zinc and hafnium co-doped GaN, hexagonal BN-like polymorph with planarity enforced, 16.7% and 16.7% of cation sites respectively, ε$_{xx}$ = ε$_{yy}$ = +2% referred to the wurtzite phase's (0001) plane, one SQS realization, Ga$_{32}$Zn$_{8}$Hf$_{8}$N$_{48}$ by r2SCAN+rVV10 (remark: the same calculation in HSE06 missed its lab check) → calculated VBM–CBM gap (counting any defect levels) 1.6 eV
polar o-ZrO$_{2}$ with 12.5% of the cations replaced by Ti, ε = -2% (biaxial), (001) film, Zr$_{28}$Ti$_{4}$O$_{64}$ SQS supercell, uniform P reversal, oxygen moving across the cation planes via a Pbcm structure by HSE06 on r2SCAN+rVV10 geometries → calculated VBM–CBM gap (at the transition state) 4.7 eV
BaZrO$_{3}$ perovskite with 2 Er on Zr sites and 1 oxygen vacancy per 8 f.u., most stable arrangement identified, unstressed, Pmm2 (No. 25) by r2SCAN+rVV10 (remark: not checked against measurements; 4f levels left out) → calculated VBM–CBM gap 2.9 eV
Sc-doped monoclinic HfO$_{2}$ (P21/c) with Sc on 12.5% of cation sites and charge-compensating vacancies on 3.12% of O sites, film constrained in plane to the (001) net of the polar phase, biaxially strained by +2%, own lowest-energy orientation, alloy modeled by one Hf$_{28}$Sc$_{4}$O$_{62}$ SQS by PBEsol (remark: not checked against measurements) → calculated VBM–CBM gap (counting any defect levels) 3.5 eV
HfS$_{2}$-supported PtSSe layer (Se-Pt-S bottom to top) in AbC BcA registry, registry given bottom first, anions in caps, strained to a shared lattice constant a by r2SCAN+rVV10 (remark: not checked against measurements) → calculated VBM–CBM gap 0.8 eV
Pca2₁ ZrO$_{2}$ with 12.5% Gd on cation sites, compensated by vacancies on 3.12% of O sites, film constrained in plane to the (001) net of the polar phase, biaxially strained by 0%, own lowest-energy orientation, alloy modeled by one Zr$_{28}$Gd$_{4}$O$_{62}$ SQS by HSE06 on r2SCAN+rVV10 geometries (remark: not checked against measurements; 4f levels left out) → calculated VBM–CBM gap (counting any defect levels) 5.0 eV
P21/c monoclinic ZrO$_{2}$ with cation-site Y (6.25%) and anion-site Cl (3.12%), cell and ions relaxed to zero stress, single Zr$_{30}$Y$_{2}$O$_{62}$Cl$_{2}$ SQS cell by LDA (remark: not checked against measurements) → calculated VBM–CBM gap (counting any defect levels) 3.6 eV
bilayer of GaSe-type Ga2SSe (S-Ga-Ga-Se from the bottom) on GaSe in AbbA CaaC stacking, registry given bottom first, anions in caps, strained to a shared lattice constant a by r2SCAN+rVV10 (remark: not checked against measurements) → calculated VBM–CBM gap 2.0 eV
Pca2₁ HfO$_{2}$ with 6.25% Er on cation sites, compensated by vacancies on 1.56% of O sites, film constrained in plane to the (001) net of the polar phase, biaxially strained by -2%, own lowest-energy orientation, alloy modeled by one Hf$_{30}$Er$_{2}$O$_{63}$ SQS by HSE06 on r2SCAN+rVV10 geometries (remark: not checked against measurements; 4f levels left out) → calculated VBM–CBM gap (counting any defect levels) 5.0 eV
parallel-stacked bilayer CaI$_{2}$ in the AbC BcA configuration, stacking listed bottom to top, anions in uppercase by HSE06 on r2SCAN+rVV10 geometries (remark: not checked against measurements) → calculated VBM–CBM gap 4.9 eV
Pca2₁ Hf$_{0.5}$Zr$_{0.5}$O$_{2}$ with 6.25% Ca on cation sites, compensated by vacancies on 3.12% of O sites, film orientation (001), -2% biaxial strain, single quasi-random Hf$_{15}$Zr$_{15}$Ca$_{2}$O$_{62}$ supercell, lowest unconstrained path located for switching 32 formula units by HSE06 on r2SCAN+rVV10 geometries → calculated VBM–CBM gap (at the transition state) 5.1 eV
antipolar o-Hf$_{0.5}$Zr$_{0.5}$O$_{2}$ (Pbca) with 12.5% Sc cation substitution compensated by 3.12% vacancies on the O sublattice, film constrained in plane to the (001) net of the polar phase, biaxially strained by 0%, own lowest-energy orientation, alloy modeled by one Hf$_{14}$Zr$_{14}$Sc$_{4}$O$_{62}$ SQS by HSE06 on r2SCAN+rVV10 geometries (remark: not checked against measurements) → calculated VBM–CBM gap (counting any defect levels) 5.3 eV